Computed values

## BaPtBi in C2/m
r²SCAN+rVV10 results
mean Bader basin volume (Ba): 28.8 Å³
mean Bader basin volume (Pt): 26.6 Å³
mean Bader basin volume (Bi): 36.9 Å³

## NiPdF6 in Fm-3m
r²SCAN+U results
mean Bader basin volume (Ni): 8.4 Å³
mean Bader basin volume (Pd): 10.4 Å³
mean Bader basin volume (F): 14.7 Å³

## MgPd12Au3 in P4/mmm
DFT (r2SCAN) results
mean Bader basin volume (Mg): 5.3 Å³
mean Bader basin volume (Pd): 15.9 Å³
mean Bader basin volume (Au): 17.2 Å³

## Sr6In2Ga in Fmmm
DFT (r2SCAN) results
mean Bader basin volume (Sr): 29.3 Å³
mean Bader basin volume (In): 62.2 Å³
mean Bader basin volume (Ga): 57.9 Å³

## Ti8O13 in R-3
r²SCAN+U results
mean Bader basin volume (Ti): 8.1 Å³
mean Bader basin volume (O): 14.1 Å³

## La12MgIn3 in P4/mmm
DFT (r2SCAN) results
mean Bader basin volume (La): 31.3 Å³
mean Bader basin volume (Mg): 30.5 Å³
mean Bader basin volume (In): 40.9 Å³

## CsSbO3 in R-3
r²SCAN+rVV10 results
mean Bader basin volume (Cs): 32.8 Å³
mean Bader basin volume (Sb): 9.7 Å³
mean Bader basin volume (O): 16.0 Å³

## AgAu2F12 in P-1
r²SCAN+rVV10 results
mean Bader basin volume (Ag): 14.5 Å³
mean Bader basin volume (Au): 11.3 Å³
mean Bader basin volume (F): 13.8 Å³